Computed values

Calculations on BiCoIrO6 in P4_2nm, tetragonal with r2SCAN+U yield an Ir 5d orbital occupancy per atom of 6.3, a band center ε_5d − E_VBM of occupied Ir states of -4.28 eV, an O 2p orbital occupancy per atom of 4.9 and a band center ε_2p − E_VBM of occupied O states of -3.61 eV.
Calculations on LaScIn in P4/nmm, tetragonal with r²SCAN yield a La 5d orbital occupancy per atom of 2.1, a band center ε_5d − EF of occupied La states of -1.18 eV, a La 4f orbital occupancy per atom of 0.1, a band center ε_4f − EF of occupied La states of -0.83 eV, a Sc 3d orbital occupancy per atom of 1.7 and a band center ε_3d − EF of occupied Sc states of -1.07 eV.